Computed values

When Ag3AuTe2 (I4132) is measured, the density is 9.22 g/cm³ (petzite, X-ray density).
Q: What does r2SCAN+rVV10 give for Ag₃AuTe₂ (space group I4₁32)?
A: The D_calc is 9.25 g/cm3, the formation energy ΔEcp relative to the most competing phases is 2 meV per atom and the cohesive energy per atom is 3.13 eV/atom.